DFT results

When Se solute atom at an Al lattice site, coherent TB on (111), in cubic Al in #225 is calculated with PBEsol on rescaled r2SCAN geometries (VASP) (remark: not checked against measurements; the reference site may not be converged; a lower structure may be missing), the segregation energy (on the site nearest the fault plane, negative if bound) is -0.075 eV. When H at an interstitial site in amorphous In-Zn oxide (In:Zn = 2:1 at. ratio) (168-atom sample no. 1, Fermi level at the conduction band minimum, against ½H2) is calculated with r2SCAN meta-GGA (remark: a learned potential made the glass; the activation energy is too high, to judge by measurements), the lowest formation energy plus long-range migration barrier (charge +1) is -0.34 eV.